First-principles data

Bi2HoO4Cl [P4/mmm]
functional: DFT (r2SCAN)
max. atomic spin moment ms: 3.938 μ_B